DFT results

crystal & space group & functional & maximum TSM electromechanical coupling k² [%] & maximum e$_{31}$,f of a clamped film [C m⁻²] & highest piezoelectric harvester figure of merit [GPa] \\
\hline
barium magnesium antimonide Ba$_2$MgSb$_2$ & Cmc2$_1$, #36 & r²SCAN+rVV10 and r²SCAN & 7.8 & 0.58 & 2.5 \\
yttrium silver sulfide YAgS$_2$ & P-42$_1$m, #113 & r²SCAN & 0.2 & 0.30 & 0.61 \\
GaAg$_2$BO$_4$ & I-4, #82 & r²SCAN & 3.8 & 0.61 & 3.7 \\
silver magnesium tin telluride Ag$_2$MgSnTe$_4$ & I-42m, #121 & r²SCAN+rVV10 and r²SCAN & 0.5 & 0.11 & 0.1 \\
mercury cadmium sulfide Hg$_2$CdS$_3$ & Cmc2$_1$, #36 & r²SCAN+rVV10 and r²SCAN & 8.4 & 0.78 & 4.1 \\
barium tin telluride Ba$_4$SnTe$_5$ & I4, #79 & r²SCAN+rVV10 and r²SCAN & 0.8 & 0.20 & 0.18 \\
calcium iron titanium oxide Ca$_3$Fe$_2$TiO$_8$ & P2$_1$, #4 & r²SCAN+U and HSE06 & 0.5 & 0.65 & 1.6 \\
ordered Mg$_{0.5}$Cd$_{0.5}$Se & P-4m2, #115 & r²SCAN+rVV10 and r²SCAN & 3.3 & 0.26 & 1.0 \\
CuGeON & Pmc2$_1$, #26 & r²SCAN & 5.2 & 0.50 & 4.1 \\
InGeWO$_6$ & P4$_2$nm, #102 & r²SCAN+U and HSE06 & 0.9 & 0.67 & 2.3 \\
BeGeAsP & Cc, #9 & r²SCAN & 0.3 & 0.18 & 0.3 \\
21H-SiC & P3m1 & r²SCAN & 0.0 & 0.02 & 0.01 \\
barium lanthanum copper oxide BaLaCuO$_4$ & I4mm, #107 & r²SCAN and HSE06 & 5.3 & 1.04 & 4.2 \\
HfAuIn & F-43m & r²SCAN & 0.3 & 0.21 & 0.24 \\
zinc tungsten nitride Zn$_3$WN$_4$ & I-42m, #121 & r²SCAN & 1.2 & 0.38 & 1.3 \\
strontium molybdenum fluoride SrMoF$_7$ & P2$_1$, #4 & r²SCAN+U and HSE06 & 0.7 & 0.22 & 0.54 \\